crystal, system, functional, remark, result
extra Sc atom in methyl-doped organosilicate glass (SiCOH) at one CH3 to three Si, "net charge +2, Fermi energy at midgap, cell average over ground-state sites", DD-PBE0 on r2SCAN geometries, not checked against measurements; the glass is a bond-switching model, solution energy (against a free Sc atom) -4.09 eV
amorphous-phase TiSi2O6, "one Xe atom, lowest-energy site in one cell, centered 3.02 Å from the nearest atom of the pristine glass, shortest contact Xe–O 3.22 Å", r2SCAN on r2SCAN+rVV10 geometries, not checked against measurements; a learned potential made the glass, "solution energy (from the free gas, negative if bound) 0.19 eV"